DFT results

## silicon carbodiimide nitride (Si2CN4) (Aea2), Al interstitial (Al_i)
DD-RSH-CAM results
distance from the Al atom to its nearest neighbour, N (charge -4): 1.90 Å

## anosovite-type tritantalum pentanitride, Al replacing Ta (AlTa), Wyckoff position 8f, coordinated by 6 N at 2.09 Å on average
r2SCAN results
distance from the Al atom to its nearest neighbour, N (charge +2): 1.87 Å
displacement of the Al atom from the lattice site (charge +2): 0.60 Å

## wurtzite GaN (P63mc), interstitial Al
HSE06 results
remark: this charge state isn't settled
distance from the Al atom to its nearest neighbour, N (charge +3): 1.89 Å
distance from the Al atom to its nearest neighbour, N (charge +1): 1.91 Å